Simulation summary

## Ba4Zr3TiO12 [I4mm], neutral Ti vacancy, Ti-rich
r2SCAN results
defect formation energy: 14.99 eV

## MgO [Fm3̄m], neutral O-site vacancy, O-rich limit
r2SCAN results
defect formation energy: 7.40 eV

## pyrochlore Ca₂Ru₂O₇, neutral Ru-site vacancy, Ru-rich limit
r2SCAN results
defect formation energy: 7.33 eV

## Ga₄Al₅ [Cmmm], neutral Ga-site vacancy, Ga-rich limit
r2SCAN results
defect formation energy: 0.41 eV

## LaCuOSe [P4/nmm], neutral O-site vacancy, O-rich limit
r2SCAN results
defect formation energy: 6.60 eV

## PtS [P4₂/m], neutral Pt-site vacancy, 2e site (0, 0, 0.25), under Pt-rich conditions
r2SCAN results
defect formation energy: 2.28 eV

## Sc₂FeSi₂ [C2/m], neutral Si-site vacancy, Si-rich chemical potentials, position 4i, (x, y, z) = (0.36, 0, 0.43)
r2SCAN results
defect formation energy: 3.27 eV

## CdZn2S3 [Cc], neutral Zn vacancy, site 4a at 0.0 0.25 0.5, Zn-rich
r2SCAN results
defect formation energy: 4.46 eV